Simulation summary

RbInAs in C2/m
functional: HSE06
calculated E_g^dir: 1.20 eV
calculated band gap in the presence of spin-orbit coupling: 0.90 eV

NaCuUS3 in Cmcm
functional: r2SCAN
magnetic polarization J: 0.18 T

LaRh2Al2 in I4/mmm
functional: r2SCAN
unscreened Drude plasma energy: 3.57 eV
smallest principal value of unscreened ħω_p: 1.68 eV
lowest volume plasmon energy E_p: 13.50 eV
negative of the ratio of the real to the imaginary part of the permittivity at 633 nm: 0.20
solar absorptance at zero transmittance: 39 %
luminous transmittance T_lum for a 10 nm thin film: 27 %

Ba2NbO3N in Immm
functional: r2SCAN+SOC
valence-band spin splitting Δ_v: 0.00 meV
VB spin-splitting coefficient α: 0.00 eV Å
CB spin splitting: 0.00 meV
conduction-band spin-splitting constant α: 0.00 eV Å

TaRu3 in I4/mmm
functional: r2SCAN
Ta–Ru nearest-neighbor distance: 2.69 Å
Ru–Ru nearest-neighbor distance: 2.71 Å

La12Ni6Sb in Im-3
functional: r2SCAN
interstitial electron count per f.u.: 0.46

ordered Cs0.5Rb1.5HgSn in Pm
functional: r2SCAN
occupation n_5s per Sn atom: 1.7
Sn 5s-band center vs. VBM (occupied states): -6.39 eV
occupation n_5p per Sn atom: 3.8
Sn 5p-band center vs. VBM (occupied states): -1.11 eV

Ba3Pt2In3 in Cmcm
functional: r2SCAN
average Bader volume of Ba: 29.8 Å3
average Bader volume of Pt: 31.9 Å3
average Bader volume of In: 31.2 Å3

Ca5Y3S8 in R-3m
functional: r2SCAN
ε_2 at 3 eV excluding the intraband (Drude) term: 0.42
ε_2 at 5 eV excluding the intraband (Drude) term: 3.9

MgRhCu2 in I-4m2
functional: r2SCAN
unscreened Drude plasma energy: 5.37 eV
smallest principal value of unscreened ħω_p: 5.15 eV
lowest volume plasmon energy E_p: 10.15 eV
negative of the ratio of the real to the imaginary part of the permittivity at 633 nm: 0.22
solar absorptance at zero transmittance: 40 %
luminous transmittance T_lum for a 10 nm thin film: 25 %

NaBaPtH3 in P6_3/mmc
functional: HSE06
calculated E_g^dir: 2.48 eV
calculated band gap in the presence of spin-orbit coupling: 1.82 eV
calculated lowest direct energy gap with spin–orbit effects: 2.36 eV

TlMoBr5 in P-1
functional: r2SCAN+U+rVV10
calculated electronic band gap: 0.37 eV

Ti2CuZn3 in Fmmm
functional: r2SCAN
mean Bader effective charge Q_B of Ti: 1.24 e
mean Bader effective charge Q_B of Cu: -0.75 e
mean Bader effective charge Q_B of Zn: -0.57 e

C26H18Br4CuN4O2 in P-1
functional: r2SCAN+rVV10
occupation n_2p per C atom: 2.7
C 2p-band center vs. VBM (occupied states): -5.46 eV
occupation n_2p per O atom: 4.1
O 2p-band center vs. VBM (occupied states): -6.44 eV
occupation n_4p per Br atom: 5.3
Br 4p-band center vs. VBM (occupied states): -2.34 eV

TaCo2Cu in P4/mmm
functional: r2SCAN
real part of the dielectric function at 633 nm: 6.9
imaginary permittivity ε″ at 633 nm: 37

TlIn2UI6 in R3
functional: r2SCAN+U shifted to the HSE06 gap
n_o(589 nm): 2.31
RI at 589 nm (along c): 2.26

Ca2MgBiN in P4/mmm
functional: HSE06
calculated band gap in the presence of spin-orbit coupling: 0.00 eV

KNaTiO3 in C2/c
functional: r2SCAN
Na quadrupolar coupling constant C_Q (absolute value): 1.54 MHz
highest nuclear quadrupole resonance frequency of sodium: 0.856 MHz
EFG V_zz (Ti): 1.72 ×10²¹ V/m²
asymmetry parameter η of the Ti EFG tensor: 0.05
Ti quadrupolar coupling constant C_Q (absolute value): 10.3 MHz
highest nuclear quadrupole resonance frequency of titanium: 2.20 MHz

La2Au3ZnSi4 in P-4m2
functional: r2SCAN
electronic density of states at the Fermi level N(E_F): 0.21 per eV per atom

Sc5Ir6Ga in Immm
functional: r2SCAN
average Bader volume of Sc: 9.2 Å3
average Bader volume of Ir: 22.4 Å3
average Bader volume of Ga: 11.9 Å3

C14H18Cl2N2Pd in P-1
functional: r2SCAN+rVV10
average electron effective mass: 11.00 m_0

V4CrSi3 in I4/mcm
functional: r2SCAN
average volume per atom: 12.7 Å^3/atom

NaBiO2 in C2/c
functional: r2SCAN shifted to the HSE06 gap
calculated absorption edge offset above E_g: 0.70 eV
threshold energy for direct absorption of 10 per micrometer: 3.62 eV
α at 589 nm (direct transitions only): 0.075 per μm
ideal solar cell efficiency η (thickness L = 0.5 μm, direct absorption): 9.6 %

C14H22Cl4N2NiO10 in P-1
functional: r2SCAN+rVV10
energy above the convex hull: 217 meV per atom
E_coh per atom: 4.47 eV per atom
ρ: 1.81 g/cc